First-principles data

We ran HSE06 hybrid DFT on substitutional N on an O site with added H near the amorphous Al₂O₃/amorphous In₃GaZn₂O₈ interface (in the amorphous In₃GaZn₂O₈, 2.4 Å away from interface 1) (remark: one site in one model; shallow levels aren't counted; the passivant doesn't stay bonded at the defect; includes a wider rearrangement of the stack; a more oxidized form may be more stable; its depth differs with its charge) and found that its lowest-formation-energy charge state with the Fermi level at the valence band edge of amorphous In₃GaZn₂O₈ is 6 e and its stable charge state at the CBM of amorphous In₃GaZn₂O₈ is 0.00 e.
When Er on In's site in InAl3P4 in P-43m (an ordered alloy, with the pure elements as reservoirs) is calculated with HSE06 hybrid DFT (remark: the guest's 4f shell is frozen; not checked against measurements), the energy of defect formation with the Fermi level at the gap centre is -0.93 eV, the favoured charge state with the Fermi energy at the middle of the band gap is 0.00 e and the formation energy at the VBM for charge state 0 is -0.93 eV.
When gaseous Ir(MeCp)(cod) (name: (1,5-cyclooctadiene)(methylcyclopentadienyl)iridium) is calculated with G0W0@ωB97X-D3(BJ)//ωB97X-D3(BJ) (remark: not checked against measurements), the ionisation energy of occupied level 31, counted from the highest, degenerate levels grouped is 25.4 eV and the ionisation energy of occupied level 32, counted from the highest, degenerate levels grouped is 27.1 eV.
We ran rev-vdW-DF2 on N(ads) on the Sc-terminated (010) face of ScSi (axes c < a < b, the most weakly bound atom of an adsorbed layer of 5.2 N atoms/nm² (3 per cell), with the others left on the surface, most stable site) and found that its vertical position of N above the clean surface's outermost atoms is 0.88 angstrom, its distance between N and the closest Si atom is 1.76 angstrom, its distance between N and the closest Sc atom is 2.14 angstrom, its d(N–N) to the nearest other atom of the adlayer is 3.26 angstrom and its net Bader charge of N is -1.80 e.
We ran TASK on r2SCAN+rVV10 geometries on a ferroelectric o-phase (Pca21) Hf₀.₅Zr₀.₅O₂ (001) layer between two grounded Ti-terminated TiN (111) contacts (8 cation planes thick, ordered alloy, rock-salt TiN strained to fit the film, abrupt single-domain model, polarization counted from cubic fluorite, with Y in place of all the outermost cations and 1/2 O removed for each outermost cation at its top interface, polarized toward the top interface) (remark: not checked against measurements) and found that its internal electric field along the film normal (positive along the polarization) is -2.7 MV/cm.
When the aqueous oxidation of the Si-Ge bond of SiH(GeH3)(OH)-GeH3 (a cluster model of SiGe) by peracetic acid with HF (3 further explicit waters, etchant at 1 mol/L, its parts already together, multistep oxidation) is calculated with LC-ωPBE-D3(BJ)/SMD//B3LYP-D4 (remark: this method missed its lab check; ωB97M-V's barriers for Ge and SiGe are far above those from measured etch rates), the Δ‡G at 25 °C (greatest increase from the reactants or any preceding local minimum) is 95.1 kJ/mol and the log₁₀(k_TST/s⁻¹) per bond (25 °C, [preassociated etchant] = 1 M) is -3.9.
When niobium nitride (NbN) in Fm-3m (under [210] uniaxial tensile stress) is calculated with r2SCAN meta-GGA (remark: in r2SCAN the structure is unstable, or nearly so, even before it's strained), the tensile Cauchy stress σ at a strain of 1% is 2.92 GPa, the tensile Cauchy stress σ at a strain of 2.5% is 7.55 GPa, the tensile Cauchy stress σ at a strain of 3.8% is 10.6 GPa, the tensile Cauchy stress σ at a strain of 4.4% is 11.8 GPa, the tensile Cauchy stress σ at a strain of 5% is 12.9 GPa and the tensile Cauchy stress σ at a strain of 6.2% is 14.4 GPa.
When a nearest-neighbor Mo_In–Fᵢ pair in cubic indium oxide (charge 0, spin 1, on the In site with 6 O at a mean 2.19 Å, about C1 symmetry, nucleus: In with 6 O at 2.13 to 2.23 Å, 3.4 Å from the atom with the most spin) is calculated with PBEsol on HSE06 geometries (remark: the isotropic part lacks core polarization), the indium-115 isotropic HFC constant is 121 MHz and the b(¹¹⁵In) (A∥ = a + 2b) is 1.47 MHz.